Computed values

Formula, Case, Functional, Remark, Result
hcp Ru asymmetric 70° GB (10 -6 -4 1)/(8 -6 -2 -9) with interstitial N, "position 42 in the MLIP stability order of 130 sites (most stable = 1), coverage of 0.99 solute atoms per nm²", r²SCAN + Landauer transport, this method missed its lab check on pure metals' clean boundaries, ΔγGB (specific resistance change from the clean GB) 0.074 fΩ m²; specific resistance (resistance × area) 0.834 fΩ m²; 1 − T̄ for electrons incident from the (10 -6 -4 1) grain (T̄ = mean transmission probability) 54.1 %; 1 − T̄ for electrons incident from the (8 -6 -2 -9) grain (T̄ = mean transmission probability) 59.6 %; G/A (Landauer) 0.6813 ×10¹⁵ S/m²
"Σ11 (113) symmetric tilt grain boundary about the [1-10] axis in fluorite CoSi2, with C substituting for Si", 2.13 at/nm² of solute, PBEsol + Landauer transport, the same calculation in r2SCAN missed its lab check on pure metals' clean boundaries, ΔγGB (specific resistance change from the clean GB) 0.16 fΩ m²; specific resistance (resistance × area) 2.01 fΩ m²; average reflection probability R 61.9 %; G/A (Landauer) 0.3081 ×10¹⁵ S/m²
interstitial C at the asymmetric 61.9° grain boundary (1 -5 5)/(-7 -1 1) (Σ17) in bcc Mo, "site ranked 2 of 64 from the most stable by a learned potential, 0.71 solute atoms per nm²", LAK + Landauer transport, the same calculation in r2SCAN missed its lab check on pure metals' clean boundaries, ΔγGB (specific resistance change from the clean GB) -0.008 fΩ m²; specific resistance (resistance × area) 1.02 fΩ m²; 1 − T̄ for electrons incident from the (1 -5 5) grain (T̄ = mean transmission probability) 52.8 %; 1 − T̄ for electrons incident from the (-7 -1 1) grain (T̄ = mean transmission probability) 55.6 %; G/A (Landauer) 0.5332 ×10¹⁵ S/m²
interstitial H at the Σ9 (221)[1-10] symmetric tilt grain boundary in CsCl-type NiAl, 1.35 solute atoms per nm², PBEsol + Landauer transport, the same calculation in r2SCAN missed its lab check on pure metals' clean boundaries; a lower structure may exist; may not be converged, ΔγGB (specific resistance change from the clean GB) 0 fΩ m²; specific resistance (resistance × area) 1.06 fΩ m²; average reflection probability R 52.9 %; G/A (Landauer) 0.5009 ×10¹⁵ S/m²
ruthenium at a Σ5 (001) twist grain boundary in face-centered cubic copper, "sitting substitutionally on Cu positions, solute excess counted as 3.13 solute atoms per nm²", r²SCAN + Landauer transport, this method missed its lab check on pure metals' clean boundaries; what a magnetic solute adds depends strongly on the functional; the functionals differ on the solute's moment; may not be converged, ΔγGB (specific resistance change from the clean GB) 0.359 fΩ m²; specific resistance (resistance × area) 0.517 fΩ m²; average reflection probability R 36.4 %; G/A (Landauer) 0.7033 ×10¹⁵ S/m²
B substituting for Si at the (101) twin boundary in MnP-type NiSi, 0.99 solute atoms per nm², r²SCAN + Landauer transport, this method missed its lab check on pure metals' clean boundaries; a lower structure may exist; may not be converged, ΔγGB (specific resistance change from the clean GB) 0.15 fΩ m²; specific resistance (resistance × area) 1.83 fΩ m²; average reflection probability R 53.3 %; G/A (Landauer) 0.2915 ×10¹⁵ S/m²
O at the Σ3 (111)[1-10] symmetric tilt grain boundary (coherent twin) in fcc Al, "interstitial, 1.21 solute atoms per nm²", PBEsol + Landauer transport, the same calculation in r2SCAN missed its lab check on pure metals' clean boundaries; the solute hardly binds there; the solute's site lies off the boundary plane; may not be converged, ΔγGB (specific resistance change from the clean GB) 0.042 fΩ m²; specific resistance (resistance × area) 0.174 fΩ m²; average reflection probability R 20.3 %; G/A (Landauer) 1.172 ×10¹⁵ S/m²
Si substituting for Ru at the Σ7 (321)[-111] symmetric tilt grain boundary in CsCl-type RuAl, 1.0 solute atoms per nm², PBEsol + Landauer transport, the same calculation in r2SCAN missed its lab check on pure metals' clean boundaries; may not be converged, ΔγGB (specific resistance change from the clean GB) 0.070 fΩ m²; specific resistance (resistance × area) 1.14 fΩ m²; average reflection probability R 61.0 %; G/A (Landauer) 0.5337 ×10¹⁵ S/m²
interstitial H solute at the Σ5 symmetric tilt grain boundary with boundary plane (210) and tilt axis [001] in L1_2-structured Al3Sc, 2.68 at/nm² of solute, r²SCAN + Landauer transport, this method missed its lab check on pure metals' clean boundaries; may not be converged, ΔγGB (specific resistance change from the clean GB) 0.23 fΩ m²; specific resistance (resistance × area) 1.77 fΩ m²; average reflection probability R 50.4 %; G/A (Landauer) 0.2855 ×10¹⁵ S/m²
copper impurity at the Σ5 (310)[001] symmetric tilt boundary in fcc rhodium, "sitting substitutionally on Rh positions, solute excess counted as 1.09 solute atoms per nm²", LAK + Landauer transport, the same calculation in r2SCAN missed its lab check on pure metals' clean boundaries; may not be converged, ΔγGB (specific resistance change from the clean GB) 0.018 fΩ m²; specific resistance (resistance × area) 0.521 fΩ m²; average reflection probability R 55.4 %; G/A (Landauer) 1.063 ×10¹⁵ S/m²
silver impurity at the Σ5 (210)[001] symmetric tilt boundary in fcc iridium, "sitting substitutionally on Ir positions, solute excess counted as 3.03 solute atoms per nm²", PBEsol + Landauer transport, the same calculation in r2SCAN missed its lab check on pure metals' clean boundaries; may not be converged, ΔγGB (specific resistance change from the clean GB) 0.129 fΩ m²; specific resistance (resistance × area) 0.577 fΩ m²; average reflection probability R 54.3 %; G/A (Landauer) 0.9418 ×10¹⁵ S/m²
W occupying Ti sites at the (113) twin plane in C54 TiSi2, "solute loading 2.79 atoms nm⁻², a the shortest axis, c the longest", PBEsol + Landauer transport, the same calculation in r2SCAN missed its lab check on pure metals' clean boundaries; the solute hardly binds there; the solute's site lies off the boundary plane; may not be converged, ΔγGB (specific resistance change from the clean GB) 0.4 fΩ m²; specific resistance (resistance × area) 2.06 fΩ m²; average reflection probability R 55.3 %; G/A (Landauer) 0.2683 ×10¹⁵ S/m²